formula	symmetry	system	theory	remark	result
KSrSb	P63/mmc	Cs_K, on 1 of 16 sublattice sites	r2SCAN meta-GGA	-	calculated widest gap near the Fermi level 0.957 eV; calculated gap between filled and empty levels 0.957 eV
HfVBr6	P-31m	neutral Li interstitial, 24-atom cell	CAM-B3LYP	-	calculated widest gap near the Fermi level 2.937 eV; net spin moment of the cell 8 μB; largest spin moment on one atom 2.552 μB
Zn6S5Te	R3	Se_S (site 3 of 3), on 1 of 20 sublattice sites	HSE12s	-	calculated widest gap near the Fermi level 2.901 eV; calculated gap between filled and empty levels 2.901 eV
BaCo2P2O8	R-3	V_Co×, 52-atom simulation cell	HSE06 hybrid DFT	doubtful: the cells may differ in a second way, such as a distortion that only some of them made, so their differences needn't come from the stated change	calculated widest gap near the Fermi level 2.227 eV